Calculated properties

orthorhombic LiMn(HPO4)2 (space group P21212) was studied in r2SCAN+U, where its field gradient Vzz (P) equals 2.75 ×10²¹ V/m² and its field gradient's asymmetry (P) equals 0.43. Within DFT-r2SCAN, orthorhombic Ti3Rh2Pt (space group Cmmm) is found to have a formation energy of -0.8 eV/atom. Within r2SCAN+U, trigonal FeAlTeO6 (space group P-31c) is found to have a field gradient Vzz (Fe) of -0.90 ×10²¹ V/m², a field gradient's asymmetry (Fe) of 0.00, a field gradient Vzz (Al) of 0.58 ×10²¹ V/m², a field gradient's asymmetry (Al) of 0.00, a quadrupole coupling size (Al) of 2.07 MHz and a highest NQR line (Al) of 0.622 MHz. monoclinic NiP4 (space group C2/m) was studied in DFT-r2SCAN, where its field gradient Vzz (Ni) equals 3.71 ×10²¹ V/m², its field gradient's asymmetry (Ni) equals 0.09, its quadrupole coupling size (Ni) equals 14.6 MHz and its highest NQR line (Ni) equals 7.29 MHz. Within DFT-r2SCAN, orthorhombic Zr11Co4Al9 (space group Cmmm) is found to have a nearest neighbours (Zr–Co) of 2.59 Å, a nearest neighbours (Co–Al) of 2.69 Å, a nearest neighbours (Al–Al) of 2.73 Å and a nearest neighbours (Zr–Al) of 2.89 Å. La3NiIr2Zn3 (space group P-62m) was studied in DFT-r2SCAN, where its states at the Fermi level equals 0.60 per eV per atom. Within DFT-r2SCAN, Na2CdSi2S6 (space group Cc) is found to have an electron density of states mass of 0.51 m_e, an effective density of conduction states at 300 K of 9e+18 per cm³, a distance to the next conduction band of 0.07 eV, a hole mass of 2.6 m_e, a hole density of states mass of 2.7 m_e and an effective density of valence states at 300 K of 1.1e+20 per cm³. tetragonal Li2CaNbF8 (space group I-4) was studied in DFT-r2SCAN, where its mean Bader charge (Li) equals 0.92 e, its mean Bader charge (Ca) equals 1.70 e, its mean Bader charge (Nb) equals 2.74 e and its mean Bader charge (F) equals -0.78 e. trigonal KMnRuO6 (space group P312) was studied in DFT-r2SCAN, where its magnetic moment equals 0.0 μB/atom. Within r2SCAN+rVV10, triclinic C26H28O2S4 (space group P-1) is found to have a mean Bader charge (C) of 0.04 e, a mean Bader charge (H) of 0.02 e, a mean Bader charge (O) of -1.18 e and a mean Bader charge (S) of 0.18 e. orthorhombic Ta3MoSe2S6 (space group Imm2) was studied in r2SCAN+rVV10, where its states at Fermi level with spin-orbit coupling equals 0.31 per eV per atom. hexagonal Pt4Sn5 (space group P63/mmc) was studied in DFT-r2SCAN, where its resistivity times mean free path along worst axis equals 29.3 ×10⁻¹⁶ Ω m².